First-principles data

amorphous In-Ga-Zn oxide (In:Ga:Zn = 2:1:1), O atom (neighbours Zn at 1.85 Å (which has 4 O), Zn at 1.97 Å (4 O), In at 2.19 Å (5 O), Zn at 2.28 Å (5 O); 2.81 Å from the defect) at an O vacancy with one H 2.2 Å away (charge -1; as H on metal; the missing O was bonded to 1 In and 2 Ga; the metals nearest to the vacant site are Ga at 1.0 Å, Ga at 1.8 Å, In at 2.7 Å, In at 3.0 Å and Zn at 3.4 Å)
functional: HSE06 on r2SCAN geometries
remark: such values missed their lab check; a learned potential made the glass; metals trap two of the electrons, and in HSE06 such forms are almost never as stable as charge +1
¹⁷O C_Q: -2.59 MHz
asymmetry parameter η of the electric field gradient tensor: 0.40

LaF3(0001), top La atom (originally bonded to 9 F) carrying 2 CF3COO (the surface has 2 F fewer), 1.33 nm² cell
functional: r2SCAN+rVV10
Bader partial charge on the lanthanum atom: 2.39 e
total Bader charge on the ligands: -1.60 e
displacement of the La atom away from the surface: 0.03 Å
shortest lanthanum–surface bond length: 2.40 Å
number of bonds still linking the La atom to the surface: 8

adsorbed CH3OH splitting into adsorbed CH3 and OH on Ir(111) predosed with 1.9 (Cp) per nm², 1.61 nm² surface supercell
functional: harmonic transition-state theory on optB88-vdW//rev-vdW-DF2
remark: the same calculation in rev-vdW-DF2 missed its lab check on clean surfaces' barriers; the layer has a lower arrangement that the search missed
log10 k_f(200 °C) in s⁻¹: -7.1
log10 k_f(300 °C) in s⁻¹: -3.8
log10 k_f(400 °C) in s⁻¹: -1.4
log10 of the reverse rate coefficient in s⁻¹ per surface site at 300 °C, for unit coverages of the reacting species: -4.6
decadic logarithm of the reactive sticking coefficient at 300 °C in the absence of blocking by the layer: -14.0

CH2C(OH)CHCO* → CH2C(O)CHCO* + H* on Pt(111)
functional: r2SCAN+rVV10//rev-vdW-DF2
remark: not checked against measurements
Δ_rE for separately adsorbed species: 0.01 eV

amorphous indium-zinc oxide (1:5 In:Zn), O atom (bonded to 4 Zn; 3.53 Å from the defect) at an O vacancy (charge +2; the missing O was bonded to 4 Zn; nearest metals Zn at 1.9 Å, Zn at 2.2 Å, Zn at 2.5 Å, Zn at 2.5 Å and Zn at 3.3 Å)
functional: LAK on r2SCAN geometries
remark: such values missed their lab check; a learned potential made the glass
¹⁷O C_Q: -1.96 MHz

low-cristobalite SiO2(101) (single-silanol coverage: 4.9 nm⁻²), band of the antisymmetric deformation of CH3 bonded to Si (6 modes per cell) at the reacting site before the step O-SiMe3* + AlMe3 → O-AlMe2* + SiMe4 (earlier: SiMe3(NMe2) binds at O-H and loses NMe2 as HNMe2), 1.6 nm² supercell
functional: r2SCAN+rVV10
remark: such values missed their lab check in r2SCAN+rVV10
ω_harm (lowest mode of the band): 1434 cm⁻¹
harmonic frequency ω of the band's highest-frequency mode: 1465 cm⁻¹
vibrational wavenumber (harmonic, probing field normal to the surface): 1460 cm⁻¹
harmonic IR band position for light polarized parallel to the surface: 1448 cm⁻¹

zinc-blende boron nitride, zirconium atom occupying a boron lattice site, uncharged, spin magnetic moment 1 μ_B
functional: PBEsol (partly with r2SCAN force constants) + T-matrix and Boltzmann transport
remark: the same calculation in r2SCAN missed its lab check; leaves out scattering by the defect's spin or reorientation; from a small supercell, whose images affect the defect strongly; the force constants are rough; sensitive to a small gap between the defect's levels
phonon thermal conductivity at 300 K and a defect density of 1 × 10¹⁷ cm⁻³: 861 W/mK
κ_L at 300 K with 1 × 10¹⁸ defects/cm³: 818 W/mK
phonon thermal conductivity at 300 K and a defect density of 1 × 10¹⁹ cm⁻³: 631 W/mK
κ_L at 300 K with 1 × 10²⁰ defects/cm³: 257 W/mK
κ_lat(300 K) at a defect concentration of 1×10²¹ cm⁻³: 58.6 W/mK

Si3H8* → SiH3SiH2SiH2* + H* on I-precovered, Si-terminated TaSi2(10-12) (6.5 I/nm²), 1.53 nm² surface supercell
functional: r2SCAN+rVV10//rev-vdW-DF2
remark: the same calculation in rev-vdW-DF2 missed its lab check on clean surfaces' barriers; the surface itself rearranges; an adsorbed state may be short-lived; the search may have missed a lower arrangement of the layer; the barrier may be far too high, as the top wasn't joined to the reactant; no saddle, as the path falls straight to the products; further bonds break past the saddle
energy at the proposed path's maximum minus that of the non-interacting adsorbed products: 0.87 eV

gaseous Si(OMe)(OEt), name: ethoxo(methoxo)silicon
functional: binary-encounter-Bethe (BEB) theory on G0W0 levels//ωB97X-D3(BJ)
remark: this method missed its lab check
maximum total electron-impact ionization cross section: 15.5 Å²

amorphous indium-zinc oxide (2:1 In:Zn), In atom (bonded to 5 O; 3.99 Å from the defect) at two interstitial H from a split H2 (charge 0; as one H on metal and a hydroxyl; the metals nearest to either H are Zn at 1.7 Å, In at 2.1 Å, In at 2.6 Å, In at 2.8 Å and In at 2.9 Å)
functional: LAK on r2SCAN geometries
remark: such values missed their lab check, which had only other elements; a learned potential made the glass
¹¹⁵In nuclear quadrupole coupling constant (C_Q): -197 MHz

transition state for O diffusion into Co/Si-terminated CoSi(100), adsorbed O at 10.3 nm⁻² (8/cell), least-bound atom only, rest left on the surface, connecting its best site in the top 2.15 Å with its best site 2.15–4.3 Å into the slab
functional: rev-vdW-DF2
O vibrational frequency (lower of two transverse modes, frozen lattice): 470 cm⁻¹
higher frequency of the two O modes orthogonal to the reaction coordinate in a rigid host: 760 cm⁻¹

Zr(NMe2)4 adsorbed on bare MgO(100), intact molecule, surface coverage 0.71 nm^-2
functional: r2SCAN+rVV10
shortest N(adsorbate)-Mg(surface) bond length: 2.29 Å
shortest Zr(adsorbate)-O(surface) bond length: 2.27 Å
maximum change in Zr–N bond length upon adsorption: 0.111 Å
maximum change in C–N bond length upon adsorption: 0.014 Å

gaseous MnCp(CO)2(N2), name: dicarbonyl(cyclopentadienyl)(dinitrogen)manganese
functional: ωB97M-V without VV10//ωB97X-D3(BJ)
magnitude of the dipole moment: 2.35 D

gas-phase reaction Mo(cyclo[CH2CHCHCHCHCHCH])(CO)2 + Si(OH)(OSiH3)3 → MoH(OSi(OSiH3)3)(cyclo[CH2CHCHCHCHCHCH])(CO)2, second reactant: a molecular model of a lone silanol; surface modeled: silica
functional: ωB97X-D3(BJ)
remark: the path may end in a higher isomer of the product
distance in the product between the formerly bonded H and O atoms: 3.57 Å
Mayer bond order of the broken H-O bond in the product: 0.00

the reaction CHCHCCHC* → CHCCHC* + CH* on Rh(100)
functional: r2SCAN+rVV10//rev-vdW-DF2
remark: not checked against measurements
Δ_rE for separately adsorbed species: -0.67 eV

hexafluoroacetylacetone (enol) adsorbed on hydroxylated β-Ga2O3(010), with 5.8 terminal OH and 5.8 bridging OH per nm², intact molecule, surface coverage 0.73 nm^-2
functional: RPBE-D3//r2SCAN+rVV10
remark: not checked against measurements
E_ads (negative for stable adsorption): -0.42 eV